First-principles data

DFT-r2SCAN gives Sr2RuNbO6 (P21/c, no. 14) a magnetization M of 0.1 μB/atom.

DFT-r2SCAN gives Fe4ZrO8 (C2, no. 5) a magnetization M of 0.0 μB/atom.

DFT-r2SCAN gives TiGe3N5 (P21/m, no. 11) a magnetization M of 0.0 μB/atom.

DFT-r2SCAN predicts that MgZn3S4 (P-4m2) has a magnetization M of 0.0 μB/atom.

DFT-r2SCAN gives Nb2Cu2B (Cmcm, no. 63) a magnetization M of 0.0 μB/atom.

r2SCAN+U predicts that BeTi11O20 (P-1, no. 2) has a magnetization M of 0.0 μB/atom.

r2SCAN+rVV10 gives CsBaBi (P-62m) a magnetization M of 0.0 μB/atom.

r2SCAN+rVV10 gives Mo3S7 (Cm, no. 8) a magnetization M of 0.0 μB/atom.

r2SCAN+U predicts that Fe8V7O24 (R3, no. 146) has a magnetization M of 0.7 μB/atom.

DFT-r2SCAN predicts that AgHg3Si2OF13 (R3m) has a magnetization M of 0.0 μB/atom.

r2SCAN+rVV10 predicts that NbNi3Se5 (P4/mmm, no. 123) has a magnetization M of 0.0 μB/atom.

r2SCAN+U predicts that NiTaO4 (I41md) has a magnetization M of 0.2 μB/atom.

DFT-r2SCAN predicts that In4C4PH12ClF12 (R3m, no. 160) has a magnetization M of 0.0 μB/atom.

DFT-r2SCAN gives Mn4CoSiB2 (C2/m, no. 12) a magnetization M of 1.3 μB/atom.

DFT-r2SCAN predicts that ZrTa2Zn (P4mm, no. 99) has a magnetization M of 0.0 μB/atom.

r2SCAN+rVV10 predicts that Ag2MnSe3S (P21/m, no. 11) has a magnetization M of 0.0 μB/atom.

DFT-r2SCAN gives Li4O (Pmmn, no. 59) a magnetization M of 0.0 μB/atom.

r2SCAN+U+rVV10 predicts that MnCrF7 (C2, no. 5) (remark: the magnetic order is undecided) has a magnetization M of 0.3 μB/atom.

DFT-r2SCAN predicts that Hf3O5 (C2/m, no. 12) has a magnetization M of 0.0 μB/atom.

DFT-r2SCAN predicts that Cs3AgO (P63/mmc, no. 194) has a magnetization M of 0.0 μB/atom.

r2SCAN+rVV10 predicts that LaTm4OsTe4 (Cm, no. 8) (remark: 4f moments left out; the magnetic order is undecided) has a magnetization M of 0.1 μB/atom.

DFT-r2SCAN predicts that FeSi (P4/mmm) (remark: the magnetic order is undecided) has a magnetization M of 0.0 μB/atom. When FeSi (phase not stated) is measured, the saturation moment per atom is 0.1 μB (5 K, disordered alloy, per Fe atom, magnetisation measurements).

DFT-r2SCAN predicts that Sc3Ge2 (I-42d, no. 122) (remark: the magnetic order is undecided) has a magnetization M of 0.1 μB/atom.

DFT-PBEsol predicts that Cu3Sb2 (Pnma, no. 62) has a magnetization M of 0.0 μB/atom.